When a vacancy–O defect pair (V_Si–O_C) in 3C-silicon carbide (3C polytype, charge 0, spin 1, about C3v symmetry, nucleus: Si with 4 C at 1.88 to 1.89 Å, 4.65 Å from the atom with the most spin, mean of 3 alike) is calculated with PBEsol on HSE06 geometries (remark: the isotropic part lacks core polarization), the Fermi-contact hyperfine coupling a for silicon-29 is -1.61 MHz and the ²⁹Si anisotropic hyperfine parameter b (with A∥ = a + 2b) is -0.37 MHz.